Calculations on SrIn3Bi3 in P21/m with r2SCAN+rVV10 yield a states at the Fermi level of 0.42 per eV per atom.

Calculations on the vanadium nickel germanide V2Ni9Ge in P4/mmm with r²SCAN yield a states at the Fermi level of 0.79 per eV per atom.

With r²SCAN, we obtain for Zr3PdPt2Al3 intermetallic in P-62m a states at the Fermi level of 0.25 per eV per atom.

Calculations on PtAg5Zn6 intermetallic in Immm with r²SCAN yield a states at the Fermi level of 0.25 per eV per atom.